First-principles data

crystal  symmetry  method  result
Co-Pt-Al compound CoPtAl2  P21  rVV10  mean density of states in a window of roughly ±0.4 eV centred on EF 0.575 states/eV per atom; spin polarization around the Fermi energy -29.18 %; largest local magnetic moment (spin contribution) 0.726 Bohr magnetons
NaBaAs (sodium barium arsenide)  P4/nmm  PBEsol  hole eff. mass (directional harmonic avg.) 0.272 m₀; shear modulus (VRH average) 19.14 GPa; Young's modulus (Voigt–Reuss–Hill average) 47.96 GPa; elastic stiffness constant C11 64.49 GPa; elastic stiffness constant C12 14.55 GPa